First-principles data

Crystal, Space group, Functional, Remark, Energy of mixing from Ir4CuGa3 and Ir4CuAl3 in the I4/mmm structure [meV/atom]
GaAl2CuIr4, Fmm2, HISS, doubtful: it includes the strain energy of another functional's geometry, 7.077